DFT results

HSE06, on the structure from r2SCAN+U run on In2V2O7 (Fd-3m, #227) finished: electronic permittivity = 6.09
revTPSS run on face-centered cubic gold finished: magnetic moment = 0.00 μB/atom